First-principles data

DFT (PBEsol) predicts that RuB (space group I41md) has a phonon-limited basal-plane resistivity at 300 K of 23.80 μΩ·cm, a phonon-limited electrical resistivity ρc at 300 K of 28.54 μΩ·cm, an electron-phonon coupling constant λ of 0.520 and a mean free path of electrons at 300 K of 4.469 nm.
r2SCAN meta-GGA gives Y3NiCu2Al3 (space group P-62m) a phonon-limited basal-plane resistivity at 300 K of 40.45 μΩ·cm, a phonon-limited electrical resistivity ρc at 300 K of 27.75 μΩ·cm, an electron-phonon coupling constant λ of 0.441 and a mean free path of electrons at 300 K of 4.285 nm.
DFT (PBEsol) predicts that TiRh2 (space group Cmmm, no. 65) (+0.5% biaxial strain in the (001) plane) has a V/N of 14.1 Å^3/atom.
r2SCAN meta-GGA gives W2Mo4RuIr (space group Pmmm, no. 47) a cell length a of 4.949 Å, a b of 4.949 Å, a lattice parameter c of 5.013 Å, a ρ of 14.13 g/cc and an average nearest-neighbour interatomic distance of 2.544 Å.